First-principles data

When the neutral point defect Vac_{Pd} (site 2 of 5) in WPd₁₂In₃ (P4/mmm, #123) (32-atom cell, from the pure elements) is calculated with PET-MAD-S 1.6 (machine-learned potential), the ΔEf is 1.34 eV.
When the (100) surface of MgAuZn2 (I-4m2) (10.1 Å film) is calculated with hybrid DFT (HSE06), the calculated E_gap is 0.00 eV.
When MgEr₂ (I4/mmm, #139) is calculated with DFT (r2SCAN) (remark: doubtful), the atomic volume is 28.7 Å³/atom.
When the point defect Bi_{Si} in cubic inverse perovskite Ca₃SiO (1 in 7) is calculated with hybrid DFT (HSE06) (remark: doubtful: it includes the strain energy of another functional's geometry), the substitution energy E_sub is -0.64 eV.
When an In₃BiTe₄(100) slab (I4/mmm, #139) (6.2 Å film) is calculated with DFT-LDA (remark: doubtful), the work function φ is 4.56 eV.
When the point defect Sr_{La} in LaSbO₄ (C2/c, #15) (1 in 8) is calculated with hybrid DFT (HSE06), the calculated widest DOS gap near the Fermi level EF is 3.336 eV, the calculated E_gap (HOMO-LUMO) is 0.287 eV, the cell spin magnetic moment is 1 μB and the max. atomic spin moment ms is 0.390 μB.
When Hf4CuZn (P4/mmm) is calculated with DFT (r2SCAN), the atomic volume is 18.9 Å³/atom.
When a Pt₂In₃(0001) slab (P3̄m1, #164) (16.6 Å film) is calculated with DFT (r2SCAN), the E_surf is 1.03 J/m^2.
When the (110) surface of HfZrAg (P4/mmm) (9.0 Å film) is calculated with hybrid DFT (HSE06), the work function φ is 3.83 eV.
When an InAl₂P₂Sb(112̄0) slab (P3m1, #156) (8.1 Å film) is calculated with HSE12, the calculated E_gap is 1.56 eV.
When a MgSnCoF₆(112̄0) slab (P312, #149) (8.0 Å film) is calculated with hybrid DFT (HSE06), the max. atomic spin moment ms is 2.722 μB.
We ran WC on InSeF (C2/m, #12) and found that its calculated E_gap is 1.18 eV.
We ran mBEEF on the neutral point defect Vac_{Sc} (next to 3 Ga and 4 Si) in Sc₄Ga₃Si (Pmm2, #25) (32-atom cell) and found that its near-Fermi-level density of states (DOS, window half-width ≈ 0.4 eV) is 0.673 states/eV per atom.
When a two-dimensional crystal of ordered InTe₀.₅S₀.₅ (R3m, #160) (1 layer) is calculated with HSE06+D3, the calculated E_gap is 1.63 eV.
When the neutral point defect Vac_{Zr} (6-fold site) in Hf₂Zr₃N₄ (P3̄m1, #164) (36-atom cell, from the pure elements) is calculated with DFT (r2SCAN), the ΔEf is 2.03 eV.
We ran DFT (r2SCAN) on Al₃Ga₃NP₃As₂ (Pm, #6) and found that its formation energy from the elements is -0.53 eV atom⁻¹.
When Ga₂Al₂BP₅ (Cm, #8) is calculated with DFT (r2SCAN), the mass density is 3.236 g/cm³, the average distance from each atom to its closest neighbor is 2.215 Å, the unit cell dimension a is 12.36 Å, the b-axis length is 3.712 Å, the c-axis lattice parameter is 9.176 Å and the β (conventional cell) is 118.9 degrees.
When a BeZnS₂(112̄0) slab (Cm, #8) (7.2 Å film) is calculated with DFT (PBEsol), the calculated direct band gap is 3.302 eV.
When Ta₂VFe (Fm3̄m, #225) is calculated with DFT (PBEsol) (remark: without LO-TO splitting), the highest-frequency Γ mode without LO–TO splitting is 278 cm^-1.
We ran hybrid DFT (HSE06) on a CaSnTeO₆(112̄0) slab (P312, #149) (5.3 Å film) and found that its electron affinity is 4.73 eV.
When the neutral point defect Vac_{B} (site 3 of 3) in TiTaB₃ (Cmcm, #63) (50-atom cell) is calculated with r2SCAN+SOC, the near-Fermi-level density of states (DOS, window half-width ≈ 0.4 eV) is 0.180 states/eV per atom.
When the neutral point defect Vac_{Au} (next to 2 Sb and 4 Sn) in Au₃SnSb₂ (I4/mmm, #139) (30-atom cell) is calculated with DFT-LDA, the near-Fermi-level density of states (DOS, window half-width ≈ 0.4 eV) is 0.485 states/eV per atom.
We ran DFT (r2SCAN) on the point defect Br_{S} (next to 3 Cd and 1 Mg) in ordered Mg₀.₅Cd₀.₅S₀.₅Se₀.₅ (Pm, #6) (1 in 8) and found that its calculated widest DOS gap near the Fermi level EF is 1.965 eV and its calculated E_gap (HOMO-LUMO) is 0.000 eV.
When a Ta₄IrCo(101) slab (P4/mcc, #124) (9.8 Å film) is calculated with hybrid DFT (HSE06), the near-Fermi-level density of states (DOS, window half-width ≈ 0.2 eV) is 0.713 states/eV per atom.